amorphous SiO2 of low density, reaction Si-O + NH3 → Si-NH2 + H-O of one molecule with one Si-O bond, at one 1.63 Å bond picked as typical, with the attacked Si bonded to 4 O, and the leaving O to 2 Si at an angle of 136° to the bond; r2SCAN+rVV10 (remark: barely checked against measurements; the glass is a bond-switching model; probably about 0.2 eV too low, to judge by coupled cluster on molecules); ETS (vs. free gas + empty glass) 1.63 eV; E_act with respect to the molecule's most favorable state next to the bond 1.69 eV